DFT results

When a (110)-oriented film of PtAg3Zn4 (about 8 Å thick, with Cu for the outermost Ag) is calculated with hybrid DFT (HSE06) (remark: doubtful), the work function is 4.38 eV.
When the AuSn3Sb (001) surface in #14 (5.9 Å film) is calculated with hybrid DFT (HSE06) (remark: doubtful), the work function is 4.18 eV.
We ran hybrid DFT (HSE06) on a (100)-oriented film of AuCu2In4 (about 11 Å thick (on the ordered crystal's own axes)) and found that its work function is 4.18 eV.
We ran DFT-PBEsol on a neutral Sn interstitial in Cu2FeSnS4 in #111 (32-atom cell) and found that its largest shift of a host atom is 1.869 Å.
When Ti4NiCo in #123 is calculated with SOGGA, the net moment is 0.06 μB/atom.
We ran DFT (r2SCAN) on YScCu2Ga2 in P-3m1 and found that its lattice constant a is 4.257 Å and its lattice constant c is 6.797 Å.
When the V4Cr (10-11) surface in #166 (10.3 Å film) is calculated with DFT (r2SCAN), the surface energy is 3.07 J/m2.
We ran WC on the SiGe (100) surface in #58 (11.1 Å film, hydrogen-capped) and found that its ionization energy is 4.78 eV.
We ran DFT (r2SCAN) on the neutral N vacancy (next to 3 Hf and 3 Y) in Y2Hf2N3 in #12 (35-atom cell, from the pure elements) (remark: doubtful) and found that its defect formation energy is 4.56 eV.
We ran BEEF-vdW on Li substituting for Ag in LaAg4Zn in F-43m (1 in 16) and found that its density of states within about 0.4 eV of the Fermi level is 0.467 states/eV per atom.
When AgHg2AlS4 in #121 is calculated with hybrid DFT (HSE06), the volume is 23.6 Å³/atom.
When a neutral H interstitial in HfPd2Ag in P4/mmm (32-atom cell) is calculated with HISS, the density of states within about 0.4 eV of the Fermi level is 0.259 states/eV per atom.
We ran hybrid DFT (HSE06) on a neutral Pd vacancy in PdAg5Sn2 in P3m1 (32-atom cell) and found that its density of states within about 0.4 eV of the Fermi level is 0.290 states/eV per atom.
We ran r2SCAN+SOC on HfGe2 in #180 (remark: doubtful: it includes the strain energy of another functional's geometry) and found that its energy of formation is -0.42 eV/atom.
When the YPt2GaGe (100) surface in #129 (4.1 Å film) is calculated with hybrid DFT (HSE06) (remark: doubtful: it includes the strain energy of another functional's geometry), the surface energy is 1.17 J/m2.
We ran EAM (force field) on Ta2Mo5 in #139 (remark: without LO-TO splitting) and found that its top optical phonon is 233 cm-1.
When a substitutional Zr impurity at the Sc site (site 2 of 3) in Sc3HfC2Sb2 in #156 (1 in 12) is calculated with PET-OMat-S (machine-learned potential), the substitution energy is -0.10 eV.
We ran MS0 on Ag4In4TeSe7 in #1 (remark: doubtful: it includes the strain energy of another functional's geometry) and found that its energy of mixing from AgInTe2 and AgInSe2 in the P21 structure is -0.847 meV/atom.
We ran DFT (r2SCAN) on BaSrSn2N4 in #82 and found that its shear modulus (Hill average) is 33.09 GPa, its Young's modulus (Hill average) is 88.43 GPa, its elastic constant C11 is 208.8 GPa, its elastic constant C12 is 64.22 GPa, its elastic constant C13 is 69.84 GPa and its elastic constant C33 is 80.75 GPa.
We ran r2SCAN+D3(BJ) on FeRhSe2 in P-4m2 and found that its volume is 19.1 Å³/atom.
We ran DFT (r2SCAN) on a substitutional Mo impurity at the Ta site in 1:2 ordered perovskite Ba3MgTa2O9 (1 in 6) and found that its lattice constant a is 5.782 Å, its lattice constant c is 7.077 Å, its mean distance from the doped site to its 6 nearest neighbours is 1.998 Å and its change in volume per atom is -0.334 %.
When the LaAlGe2 (001) surface in #63 (4.7 Å film) is calculated with BEEF-vdW (remark: doubtful: it includes the strain energy of another functional's geometry), the surface energy is 0.56 J/m2.
We ran DFT-PBEsol on a substitutional Au impurity at the Ta site in hexagonal TaSi2 (16.7% Au) and found that its density of states within about 0.4 eV of the Fermi level is 0.303 states/eV per atom.
When a substitutional Lu impurity at the Y site (next to 3 As and 3 Te) in Y8As3Te4Se in #166 (1 in 16) is calculated with DFT (r2SCAN), the density of states within about 0.4 eV of the Fermi level is 0.378 states/eV per atom.